r2SCAN+rVV10 run on t-phase Hf₀.₅Zr₀.₅O₂ (space group P42/nmc) with 6.25 cation% Lu and 6.25 cation% Ta, σ = 0, single SQS configuration, Hf₁₄Zr₁₄Lu₂Ta₂O₆₄ (remark: this method missed its lab check) finished: relative energy with respect to the ferroelectric Pca2_1 phase = 45.1 meV per formula unit
HSE06 ΔSCF on r2SCAN geometries run on amorphous Ga-Zn oxide (Ga:Zn = 2:1), Ga atom (neighbours O at 1.85, 1.87 and 1.92 Å; H at 1.58 Å; nearest metal Zn at 2.81 Å; 1.58 Å from the defect) at an O vacancy holding one H (charge +1; as H on metal; the missing O was bonded to 2 Ga and 1 Zn; nearest metals Ga at 1.8 Å, Zn at 2.2 Å, Ga at 2.8 Å, Ga at 3.1 Å and Ga at 3.3 Å) (remark: not checked against measurements; a learned potential made the glass; without the cell's charged background, about 0.2 eV higher per unit of positive charge) finished: Ga 2p core-level shift (CLS) from the mean Ga binding energy in the pristine film = -0.11 eV
r2SCAN run on amorphous indium gallium oxide with an atomic In:Ga ratio of 2:1, In atom (bonded to 5 O and 1 H; to 6 O without the defect; 1.98 Å from the defect) at an O vacancy holding one H (charge +1; as H on metal; the missing O was bonded to 2 In and 1 Ga; nearest metals Ga at 1.9 Å, In at 2.0 Å, In at 2.1 Å, Ga at 3.4 Å and In at 3.6 Å) (remark: not checked against measurements; a learned potential made the glass; without the cell's charged background, about 0.2 eV higher per unit of positive charge; with the core hole its sign may differ) finished: initial-state ΔBE(In 1s) vs. the In mean in the defect-free film = -0.26 eV, change in the atom's initial-state In 1s binding energy on introducing the defect = 0.32 eV
r2SCAN+rVV10 run on Mg-Ti co-doped wurtzite GaN with 4.17% Mg and 4.17% Ti on the cation sites, σ = 0, single SQS configuration, Ga₄₄Mg₂Ti₂N₄₈ finished: mean Z* of Ga normal to the c axis = 2.66 e, Z*33(Ga), mean, with axis 3 along c = 2.79 e, mean Z* of Mg normal to the c axis = 1.87 e, Z*33(Mg), mean, with axis 3 along c = 2.01 e, mean Z* of Ti normal to the c axis = 3.27 e, Z*33(Ti), mean, with axis 3 along c = 3.75 e
PBEsol ΔSCF on r2SCAN+rVV10 geometries run on Si(100)-(2×1) with every dimer capped by one OH and one H, the OH groups aligned on one side of the row, O atom (in CH4O2S, which has no bond to the surface; bonded to H and S; donating an H bond to O) of reacted MeSO3H (split into CH4O2S (with no bond to the surface) and O (on Si)), at a coverage of 0.85/nm² (remark: its lab check passed, but had no case like this; other products may be lower) finished: binding energy Eb of the oxygen 1s level with respect to the vacuum level of the surface without adsorbates (calibrated to one measured line) = 537.09 eV
ωB97M-V on a saddle from the learned potential OrbMol-v2 run on vapor-phase conversion of GeCl₂ and CH₃ into GeCl and CH₃Cl by an abstraction mechanism (remark: not checked against measurements; DFT didn't confirm this saddle) finished: E_elec(TS) − E_elec(separated reactants) on the doublet surface = 82.5 kJ mol⁻¹
scalar-relativistic r2SCAN run on isolated neutral Te–Hg atom pair, lowest-energy spin-unrestricted solution found finished: N↑ − N↓ at 0.4 Å separation = 2, N↑ − N↓ at 0.45 Å separation = 2, N↑ − N↓ at 0.5 Å separation = 2, N↑ − N↓ at 0.6 Å separation = 4, N↑ − N↓ at 0.8 Å separation = 2, N↑ − N↓ at 0.9 Å separation = 2
HSE06 on r2SCAN geometries run on amorphous In-Ga-Zn oxide (In:Ga:Zn = 1:1:2), O atom (bonded to 2 In and 2 Zn; 2.94 Å from the defect) at an O vacancy holding two H (charge 0; as two H on metals; the missing O was bonded to 1 In, 1 Ga and 2 Zn; nearest metals In at 1.9 Å, Zn at 2.4 Å, Zn at 2.4 Å, Ga at 2.7 Å and Zn at 3.4 Å) (remark: such values missed their lab check; a learned potential made the glass; includes a lasting rearrangement of the glass; the sign means little, as η is near 1) finished: C_Q (e²qQ/h) of ¹⁷O = 1.18 MHz
LDA run on polar orthorhombic (Pca21) HfO2 with Ti on 3.12% of the cation sites, stress-free, one quasi-random Hf31TiO64 cell (remark: not checked against measurements) finished: mean optical dielectric constant = 5.24
RPBE ΔSCF on r2SCAN+rVV10 geometries run on adsorbate-free Ir(111), Cl atom (bonded to Si, and to Ir of the surface; Cl-Si 2.18 Å, Cl-surface Ir 2.49 Å) of intact adsorbed SiHCl3, at a coverage of 0.98/nm² (remark: its lab check passed, but had no case like this; partly dissociated, with a bond stretched by over 18%; at best metastable, as a reacted form is lower) finished: EB(Cl 2p3/2) (EF = 0, calibrated to one experimental line) = 198.97 eV
r2SCAN ΔSCF on r2SCAN+rVV10 geometries run on gaseous trisilylamine (SiH3(NSi2H6)), Si atom (bonded to 3 H and N; one of 3 alike), molecule in vacuo finished: Si 2p3/2 binding energy (referenced to the vacuum level, calibrated to one measured line) = 107.16 eV, Si 2p3/2 XPS peak shift in binding energy, referenced to Si with 4 bonded H neighbours in SiH₄ vapour = 0.06 eV, Si 2p3/2 CLS in the initial-state approximation, relative to Si bonded to 4 H in an isolated SiH₄ molecule = 0.44 eV, final-state effect on the Si 2p3/2 core-electron binding energy shift from Si bonded to 4 H in gaseous SiH₄ = -0.38 eV
rev-vdW-DF2 run on substitutional F at a top-layer Si site of the Si-terminated ZrSi₂(021) surface, axes c < a < b, F relaxes off the site (remark: this method missed its lab check on pure metals) finished: ΔE for host + HF(g) → host with F replacing one Si + ½ H₂(g) + Si(s) = -1.61 eV, seg. energy (ref. like site at depth 5.6 Å, negative favors this site) = -2.80 eV